compound	space group	case	method	remark	result
Cr4BC	Fdd2	-	WC	-	electronic density of states near the Fermi level (within about 0.4 eV) 0.779 states/eV per atom
γ-vanadium dihydride	Fm3̄m, cubic	-	HSE12	-	electronic density of states near the Fermi level (within about 0.4 eV) 0.373 states/eV per atom
MoSiC₂	P4̄m2, tetragonal	Cr dopant on a Mo site (Cr_Mo), with 25% chromium	rSCAN	-	electronic density of states near the Fermi level (within about 0.4 eV) 0.445 states/eV per atom; spin polarisation in the vicinity of the Fermi level 5.95 %; net spin magnetic moment per cell 3.481 μB; largest atomic spin magnetic moment 2.647 μB
Sn₄Ga₃MgSr₂	P4̄m2, tetragonal	neutral antisite Sr on the Sn sublattice (Sr_Sn) (site 2 of 3), simulation box of 30 atoms	r2SCAN+SOC	-	electronic density of states near the Fermi level (within about 0.4 eV) 0.332 states/eV per atom
V₈SO₁₅	Imm2, orthorhombic	-	r2SCAN meta-GGA	doubtful: it relaxed to a cell whose proportions differ from the given one's by over 8%	electronic density of states near the Fermi level (within about 0.4 eV) 0.227 states/eV per atom; spin polarisation in the vicinity of the Fermi level 98.78 %; largest atomic spin magnetic moment 1.124 μB
ZrTi₂CrN₄	P4/mmm, tetragonal	-	DFT-LDA	-	electronic density of states near the Fermi level (within about 0.4 eV) 0.462 states/eV per atom; spin polarisation in the vicinity of the Fermi level 6.99 %; largest atomic spin magnetic moment 2.244 μB
PtIrBa₂Ge	P4/nmm, tetragonal	Ga dopant on a Ge site (Ga_Ge), with 12.5% gallium	r2SCAN meta-GGA	-	electronic density of states near the Fermi level (within about 0.4 eV) 0.361 states/eV per atom
GaHfS	P4/nmm, tetragonal	neutral interstitial S (Sᵢ), simulation box of 48 atoms	HSE06 hybrid DFT	-	electronic density of states near the Fermi level (within about 0.4 eV) 0.193 states/eV per atom
MoZr₂SnS₈	C2/m, monoclinic	-	DFT (PBEsol)	-	electronic density of states near the Fermi level (within about 0.4 eV) 0.386 states/eV per atom
Hf4MoPd3	P4/mmm	neutral Hf-on-Mo antisite, 32-atom cell	DFT (PBEsol)	-	electronic density of states near the Fermi level (within about 0.4 eV) 0.857 states/eV per atom
PtIr₅W₂	Amm2, orthorhombic	Rh dopant on an Ir site (Rh_Ir) (site 2 of 3), 1/20 substitution	HSE06 hybrid DFT	-	electronic density of states near the Fermi level (within about 0.4 eV) 0.484 states/eV per atom
MoNb₂Ta₅C₈	C2/m, monoclinic	Ti dopant on a Ta site (Ti_Ta) (site 1 of 4), 1/10 substitution	r2SCAN meta-GGA	-	electronic density of states near the Fermi level (within about 0.4 eV) 0.319 states/eV per atom
CaZrIr2	P4/mmm	-	HSE06 hybrid DFT	-	electronic density of states near the Fermi level (within about 0.4 eV) 0.287 states/eV per atom
Al₄AgPt₃Sr₂	P4̄m2, tetragonal	-	r2SCAN meta-GGA	-	electronic density of states near the Fermi level (within about 0.4 eV) 0.506 states/eV per atom
Ni₂PtW	I4̄m2, tetragonal	-	HSE06 hybrid DFT	-	electronic density of states near the Fermi level (within about 0.4 eV) 0.457 states/eV per atom
AlTa₃C₂ MAX phase	-	Hf dopant on a Ta site (Hf_Ta) (3-fold site), 1/24 substitution	BEEF-vdW	-	electronic density of states near the Fermi level (within about 0.4 eV) 0.240 states/eV per atom